{"formula": "RuIr2Co", "case": "(100) film, about 8 Å thick ({110} on the underlying tetragonal axes)", "xc": "hybrid DFT (HSE06)", "calculated E_gap [eV]": 0.00}
{"formula": "BaMgAgGe2", "sg": "I-4m2", "case": "Si substituting for Ge, 1 in 10", "xc": "hybrid DFT (HSE06)", "electronic density of states near the Fermi level (within about 0.4 eV) [states/eV per atom]": 0.240}
{"formula": "TiSn2S6", "sg": "P-31m", "case": "sheet, N = 2 layers", "xc": "v2-sregTM", "EA [eV]": 6.22}
{"formula": "CaLaZn", "sg": "I4mm", "case": "neutral Ca vacancy, 27-atom cell", "xc": "DFT (PBEsol)", "electronic density of states near the Fermi level (within about 0.4 eV) [states/eV per atom]": 1.059}
{"formula": "ZrTa2", "sg": "Fd-3m", "case": "Zr(Ta)[0], Zr-rich limit, 24-atom supercell", "xc": "r2SCAN-L", "remark": "doubtful: it includes the strain energy of another functional's geometry", "defect formation enthalpy ΔHf [eV]": 0.75}
{"formula": "BaAl2S4 (barium thioaluminate)", "case": "(100) film, thickness t ≈ 8 Å (ordered-cell indices), Se substitution at the outermost S sites", "xc": "DFT (PBEsol)", "ionization potential (IP) [eV]": 6.13}
{"formula": "AgInSe2", "sg": "R-3m", "case": "Co substituting for In, 1 in 7", "xc": "DFT (PBEsol)", "electronic density of states near the Fermi level (within about 0.4 eV) [states/eV per atom]": 0.274}
{"formula": "Sr2Ca2In2N", "sg": "I41/amd", "case": "(110) surface, 3.6 Å film", "xc": "DFT (r2SCAN)", "average distance from each atom to its closest neighbor [angstrom]": 2.415, "film thickness t from the outermost nuclear positions [angstrom]": 2.625, "separation of the closest pair of atoms [angstrom]": 2.217}
{"formula": "β′-molybdenum trioxide", "case": "Mn(Mo) (4-fold site), 1 out of 8", "xc": "hybrid DFT (HSE06)", "remark": "doubtful: it includes the strain energy of another functional's geometry", "substitution energy [eV]": 6.41}
{"formula": "Sr2HgAsSb", "sg": "Cmc2_1", "case": "(010) facet, d_slab = 16.7 Å", "xc": "DFT (r2SCAN)", "specific surface energy [J/m2]": 0.70}
{"formula": "Rb4AuICl2", "sg": "P2/m", "case": "S substituting for Cl (site 2 of 2), 1 in 8", "xc": "hybrid DFT (HSE06)", "calculated maximum bandgap in the neighbourhood of the Fermi energy [eV]": 2.435, "calculated energy gap between occupied and unoccupied states [eV]": 1.245, "total spin magnetic moment of the cell [μB]": 1}
{"formula": "KPO2F2 (potassium difluorophosphate)", "sg": "Pnma", "xc": "DFT (PBEsol)", "formation energy per atom [eV per atom]": -2.55}
{"formula": "Y2CoZn", "sg": "Fm-3m", "case": "Zn(Y)[0], supercell of 32 atoms", "xc": "PBEsol+DMFT", "largest persistent d-electron local moment in the paramagnet [μB]": 0.594, "largest instantaneous d-shell magnetic moment [μB]": 1.544}
{"formula": "Mg2PtPd", "sg": "Cmmm", "case": "Ni(Pt), 1 out of 8", "xc": "DFT (r2SCAN)", "substitution energy [eV]": 1.70}
{"formula": "Na2LaBiTe4", "sg": "P2/m", "case": "neutral Bi interstitial, 32-atom cell, from the pure elements", "xc": "DFT (LDA)", "remark": "doubtful: it includes the strain energy of another functional's geometry", "defect formation enthalpy ΔHf [eV]": 1.64}
{"formula": "1T-TiTe2", "sg": "P-3m1", "case": "Sn substituting for Te, 1 in 18", "xc": "HSE06+D3(BJ)", "remark": "doubtful: it includes the strain energy of another functional's geometry", "substitution energy [eV]": 1.83}
{"formula": "Zr2TaMoC4", "sg": "R3m", "case": "(11-20) facet, d_slab = 8.0 Å", "xc": "DFT (PBEsol)", "electronic density of states near the Fermi level (within about 0.2 eV) [states/eV per atom]": 0.377}
{"formula": "Pb2CdSSe2", "sg": "C2", "xc": "hybrid DFT (HSE06)", "cell parameter a [angstrom]": 4.170, "b-axis lattice constant [angstrom]": 6.011, "c-axis lattice parameter [angstrom]": 12.57, "calculated density [g/cm3]": 7.555, "average distance from each atom to its closest neighbor [angstrom]": 2.882, "average distance from S to its 6 nearest neighbors [angstrom]": 2.938}
{"formula": "La2CuIn7", "sg": "P4mm", "case": "Ag(Cu), 1 out of 4", "xc": "DFT (PBEsol)", "electronic density of states near the Fermi level (within about 0.4 eV) [states/eV per atom]": 0.426}
{"formula": "MgPbSSe", "sg": "P-6m2", "xc": "DFT (PBEsol)", "electron effective mass m* [m0]": 0.69}
{"formula": "BaLaTi2O5", "sg": "P4/mmm", "case": "neutral Ti-on-La antisite, 36-atom cell", "xc": "r2SCAN-L", "electronic density of states near the Fermi level (within about 0.4 eV) [states/eV per atom]": 0.418}
{"formula": "Ca2GeS4", "sg": "P2_1", "case": "N(S) (site 3 of 4), 1 out of 16", "xc": "BEEF-vdW", "remark": "doubtful: it includes the strain energy of another functional's geometry", "substitution energy [eV]": 2.98}
{"formula": "TaNb2CrN2", "sg": "P4/nmm", "xc": "PBEsol+DMFT", "calculated E_gap [eV]": 0.00}
{"formula": "BaPdZn2", "sg": "Cmcm", "case": "Pt substituting for Pd, 1 in 8", "xc": "DFT (r2SCAN)", "cell parameter a [angstrom]": 4.206, "b-axis lattice constant [angstrom]": 11.60, "c-axis lattice parameter [angstrom]": 7.676, "⟨d⟩ from the doped site to its 6 NNs [angstrom]": 2.600, "relative change in volume per atom [%]": -0.047}